Sr2PrInSe5 in Cmc21
functional: HSE06
remark: without spin-orbit coupling
assured p-type complexity factor at the HSE06 level: 1.8
assured DOS mass m_d* for holes from HSE06: 2.42 m0
HSE06 Fermi surface complexity factor for electrons: 1.1
minimum eigenvalue of the electron effective mass tensor at the HSE06 level: 0.17 m0
largest principal electron effective mass (HSE06): 0.61 m0
min[E_CB2(k) − E_CB1(k)] for k near the CBM (HSE06): 0.29 eV